First-principles data

- SiOCH modeled as methylated amorphous SiO₂ with 2.8 Si-CH₃ and 1.4 OH groups per nm², following O-H* + MoOF₄ → O-MoOF₃* + HF, reaction MoOF3* + H2 → MoHOF2* + HF, 1.45 nm² supercell: r²SCAN+rVV10 (remark: not checked against measurements; one patch of a glass that a learned potential made; the reference surface relaxed to a lower form; the slab may have a lower form) ΔE‡ (from the adsorbed state) 1.52 eV, apparent activation energy relative to the separated reactants 1.41 eV, ΔEr for forming the adsorbed products from the non-interacting reactants 0.63 eV, overall energy change of reaction from isolated reactants to isolated products 1.30 eV, E_des of the gaseous product 0.67 eV
- Si(001)-(2×1) with no spectator adsorbates around the reaction site, reaction SiCl3* → SiCl2* + Cl* (decomposition of an adsorbed fragment; the group's Cl moves to a surface Si atom that is two bonds from its site, and its Si atom bonds to a surface Si atom that is two bonds from its site) at the two atoms of one dimer (Si-SiCl3 and Si-Cl), 2.36 nm² surface cell: HSE06-D3(BJ)//r²SCAN+rVV10 (remark: r2SCAN+rVV10 missed its lab check on barriers; a state with two lone dangling bonds may have a lower, spin-polarized form) forward reaction barrier, Ea,fwd 0.92 eV, activation energy for the back reaction 1.48 eV